Calculated properties

We ran r2SCAN+rVV10 on the (211) surface of ZrTaOs2 (Fm-3m) and found that its E$_{vac}$ − E$_F$ is 4.01 eV. We ran r2SCAN meta-GGA on Na$_2$AcNiAl$_{21}$O$_{35}$ (P$\bar{1}$) and found that its volumetric mass density is 3.94 g/cc, its decomposition energy (negative if stable) is 33 meV/atom and its cohesion energy is 6.25 eV atom⁻¹. When Y$_4$AlSe$_2$ (Cmcm) is calculated with r2SCAN+rVV10, the average volume per atom is 26.2 Å³ per atom. We ran r2SCAN meta-GGA on Al (Pm) and found that its magnetization M is 0.00 μ_B/atom. We ran r2SCAN meta-GGA on ordered Sn$_{0.025}$Ge$_{0.625}$Si$_{0.35}$ (P$\bar{4}$) and found that its modulus of rigidity is 60 GPa and its modulus of elasticity in tension is 143 GPa. When GaSbO$_4$ (I4$_1$md) is calculated with r2SCAN+rVV10, the heat of formation is -1.86 eV atom⁻¹. We ran PBE0 on Sr$_2$ZrGeO$_6$ (I4/m) and found that its calculated minimum direct band gap is 6.83 eV, its calculated E$_g$ (with SOC) is 6.80 eV, its volumetric mass density is 5.86 g/cc and its decomposition energy (negative if stable) is 24 meV/atom. We ran r2SCAN meta-GGA on ordered TiGe$_{1.5}$Si$_{0.5}$ (Pmma) and found that its average volume per atom is 15.6 Å³ per atom. We ran r2SCAN meta-GGA on the ZrCuH(1 1 0) surface (P4/nmm) and found that its E$_{vac}$ − E$_F$ is 4.21 eV. When Mg$_7$FeO$_8$ (Fm$\bar{3}$m) is calculated with r2SCAN+U, the maximum atomic magnetic moment μ$_{max}$ is 3.46 Bohr magnetons, the net magnetization is 0.00 T and the energy by which FM order is favored over the best competing order is -2 meV per magnetic atom. We ran HSE06 hybrid DFT on Sr3IrO6 (Fddd) and found that its calculated minimum direct band gap is 1.93 eV. When the NiSn$_2$(1 1 1) surface (Fm$\bar{3}$m) is calculated with the study of adsorption in HSE06+D4 (starting from r2SCAN's structures), the ΔE$_{ads}$ of H (HSE06-D4) is -0.06 eV, the HSE06-D4 adsorption energy of CO is -0.95 eV and the E$_{ads}$(H) − E$_{ads}$(CO) (HSE06+D4) is 0.89 eV. When the (0001) surface of BaSb2O6 (P-31m) is calculated with r2SCAN meta-GGA, the valence band maximum below the vacuum level is 4.64 eV. We ran r2SCAN meta-GGA on La$_2$W$_3$O$_{12}$ (C2/c) and found that its magnetization M is 0.00 μ_B/atom. We ran HSE06 hybrid DFT on Lu$_2$Cr$_3$O$_{12}$ (Pbcn) and found that its calculated bandgap energy is 3.90 eV. When Sr2Sc2O5 (R-3m) is calculated with r2SCAN+rVV10, the magnetization M is 0.00 μ_B/atom. When TiCoSi (Pnma) is calculated with r2SCAN meta-GGA, the maximum atomic magnetic moment μ$_{max}$ is 0.67 Bohr magnetons, the net magnetization is 0.25 T, the abs(P(E$_F$)) is 16 % and the energy by which FM order is favored over the best competing order is 14 meV per magnetic atom. We ran r2SCAN meta-GGA on TiTa$_3$O$_6$ (R$\bar{3}$) and found that its volumetric mass density is 8.77 g/cc, its decomposition energy (negative if stable) is -26 meV/atom and its cohesion energy is 7.35 eV atom⁻¹. When Cd$_2$Cr$_3$IrS$_8$ (P4$_3$32) is calculated with r2SCAN meta-GGA, the volumetric mass density is 5.09 g/cc, the decomposition energy (negative if stable) is 12 meV/atom and the cohesion energy is 4.00 eV atom⁻¹. We ran r2SCAN+rVV10 on the InTe$_3$(1 1 3) surface (P4/nmm) and found that its E$_{vac}$ − E$_F$ is 4.36 eV. When double perovskite NaBa$_2$IO$_6$ is calculated with r2SCAN+rVV10, the heat of formation is -2.11 eV atom⁻¹. When Ce$_3$(PO$_4$)$_4$ (P$\bar{1}$) is calculated with r2SCAN+U, the volumetric mass density is 4.64 g/cc and the decomposition energy (negative if stable) is 23 meV/atom. When the Cu$_3$Al$_2$(0 0 1) surface (Cmcm) is calculated with r2SCAN meta-GGA, the surface energy γ is 1.21 J/m². We ran r2SCAN+rVV10 on TaMoAs (P4/nmm) and found that its average volume per atom is 16.8 Å³ per atom. We ran r2SCAN meta-GGA on Hf$_2$OsTl (P4/mmm) and found that its heat of formation is -0.29 eV atom⁻¹. When the Y$_{12}$RuGe$_8$Si$_3$(0 0 1) surface (Amm2) is calculated with r2SCAN meta-GGA (remark: on the second side of (001), with the saddle 1.00 eV below the gas), the r2SCAN E$_{act}$ for surface dissociation of N$_2$ (gas-phase initial state) is 0.00 eV. We ran r2SCAN meta-GGA on the alpha-ThSi2-type LaSi$_2$(1 1 2) surface and found that its E$_{vac}$ − E$_F$ is 3.69 eV. When a neutral O vacancy in LiZn7Mo8O32 (C2) is calculated with r2SCAN meta-GGA, the net moment change per monovacancy (ΔM$_{vac}$) is 0.00 Bohr magnetons. We ran r2SCAN meta-GGA on the (102) surface of Fe2Pt (I4/mmm) and found that its E$_{vac}$ − E$_F$ is 4.51 eV. When Li2NiSn (F-43m) is calculated with r2SCAN+rVV10, the volumetric mass density is 5.59 g/cc, the decomposition energy (negative if stable) is 20 meV/atom, the cohesion energy is 3.23 eV atom⁻¹ and the D(E$_F$) is 0.42 per eV per atom. We ran r2SCAN meta-GGA on Sn3O4 (P21/c) and found that its magnetization M is 0.00 μ_B/atom. When Ge2As2O7 (P-1) is calculated with r2SCAN meta-GGA, the compression modulus is 10 GPa.